First-principles data

## SiH2Cl2 on the bare (10-10) surface of wurtzite ZnO, undissociated, 0.75 molecules/nm²
r2SCAN+rVV10 results
remark: partly dissociated, with a bond stretched by over 18%; a bond of the surface opens
shortest Cl_ads–Zn_surf bond distance: 2.19 Å
shortest Si_ads–O_surf bond distance: 1.62 Å
largest change in Si–Cl bond distance upon adsorption: 0.520 Å
largest change in Si–H bond distance upon adsorption: -0.009 Å

## AlMe2Cl adsorbed on amorphous InGaZnO4 with 6.9 OH per nm², undissociated, 0.86 molecules/nm²
r2SCAN+rVV10 results
remark: one small patch, and a learned potential made the glass; the surface is metastable, as it has a lower form; a bond of the surface opens
shortest Cl_ads–Zn_surf bond distance: 2.42 Å
shortest Al_ads–O_surf bond distance: 1.82 Å
d_min(H···Cl) for O-H···Cl hydrogen bonds donated by the surface: 2.38 Å
largest change in Al–Cl bond distance upon adsorption: 0.187 Å
largest change in Al–C bond distance upon adsorption: 0.030 Å